Calculated properties

Within HSE06 on r2SCAN geometries, the antiphase boundary on (112) in BP (space group F-43m) (cell with two inequivalent boundaries, repeated every 30 Å) (remark: not checked against measurements) is found to have a calculated narrowing of the energy gap Eg of 0.581 eV, a valence band edge shift with respect to the perfect crystal of 0.214 eV, a conduction band minimum relative to that of the pristine bulk of -0.367 eV and a calculated reference band gap, defect-free bulk of 1.959 eV.